Within r²SCAN, In2AuSrGe (space group I4mm, #107) is found to have an E_f of -0.56 eV/atom. MnCuTlSe2 (space group I-4m2, #119) was studied in r²SCAN, where its E_f equals -0.60 eV/atom. ScY3La4Se8 (space group R-3m, #166) was studied in r2SCAN+rVV10, where its E_f equals -2.12 eV/atom. Li3NdEr2Se6 (space group C2/m) was studied in r²SCAN, where its E_f equals -1.94 eV/atom. Au12Pt5Ba2 (space group R-3m, #166) was studied in r²SCAN, where its E_f equals -0.30 eV/atom. Ga2Au5Sr2 (space group P4/mmm, #123) was studied in r²SCAN, where its E_f equals -0.57 eV/atom. Within r²SCAN, PtPd3Y4 (space group Pmm2, #25) is found to have an E_f of -1.03 eV/atom. Cr3Rh13 (space group Amm2) was studied in r²SCAN, where its E_f equals -0.09 eV/atom. Within r²SCAN, Tl3NbBr2F6 (space group P-3m1) is found to have an E_f of -2.37 eV/atom. Within r²SCAN, AlNbB4 (space group P6/mmm, #191) is found to have an E_f of -0.41 eV/atom. Within r2SCAN+rVV10, C7H7NO5U (space group P-1, #2) is found to have an E_f of -0.86 eV/atom. Within r²SCAN, BaAgGa11 (space group C2/m) is found to have an E_f of -0.07 eV/atom.